DFT results

Task: estimate the optPBE-vdW result for FeMn$_{2}$Pt$_{3}$ in P3m1 (remark: not the ground state).
Answer: DOS within ~0.2 eV of E$_{F}$ 1.060 states/eV per atom, spin polarisation near the Fermi level 10.20 % and maximum site-projected spin moment 3.449 μ_B

Q: What does r2SCAN give for Sc3Fe2Ru6Ni in R-3m?
A: The calculated band-gap energy is 0.00 eV.

Task: estimate the PBEsol result for Zr$_{2}$CoNiSi$_{2}$ in C2/m.
Answer: ΔH$_{f}$ -0.90 eV/atom

Task: estimate the r2SCAN result for Pu in Fm-3m (remark: not the ground state).
Answer: DOS within ~0.2 eV of E$_{F}$ 4.055 states/eV per atom, Fermi velocity averaged over the Fermi surface 1.813 10⁵ m/s, spin polarisation near the Fermi level 77.71 % and maximum site-projected spin moment 5.616 μ_B

Q: What does evGW0@r²SCAN give for rock-salt potassium bromide (-1.5% uniaxial strain parallel to [111])?
A: The calculated band-gap energy is 7.72 eV.
Experiment gives unstrained KBr (Fm-3m) a band gap of 7.5 eV.

Q: What does HSE06 give for In$_{2}$GaAl$_{2}$As$_{5}$ in I$\bar{4}$m2 (using the In$_{2}$GaAl$_{2}$Sb$_{5}$ cell parameters)?
A: The calculated band-gap energy is 0.00 eV.

Task: estimate the HSEsol+SOC result for TiNiSi4 in F222.
Answer: calculated band-gap energy 0.00 eV

Task: estimate the MVS result for Li4Sr4Bi3Sb in I4mm.
Answer: calculated band-gap energy 1.36 eV

Q: What does PBEsol give for CaZn in Cmcm (strained +3.6% in shear between [100] and [010]) (remark: doubtful)?
A: The Fermi velocity averaged over the Fermi surface is 4.468 10⁵ m/s.

Q: What does rSCAN give for CrMn$_{2}$Ir in Fm$\bar{3}$m (remark: doubtful: the run may have ended in a false, metastable or unconverged electronic or spin state)?
A: The DOS within ~0.2 eV of E$_{F}$ is 1.209 states/eV per atom, the Fermi velocity averaged over the Fermi surface is 2.069 10⁵ m/s, the spin polarisation near the Fermi level is 75.94 % and the maximum site-projected spin moment is 3.749 μ_B.

Q: What does vdW-DF-C09 give for Sn$_{2}$ZnO$_{3}$ in P2$_{1}$/m?
A: The orientationally averaged effective hole mass (harmonic average) is 0.822 mₑ.

Task: estimate the HSE03 result for UCu2P2O10 in C2/m (+3% biaxial strain in the (010) plane).
Answer: calculated minimum vertical band gap 3.489 eV and maximum site-projected spin moment 0.785 μ_B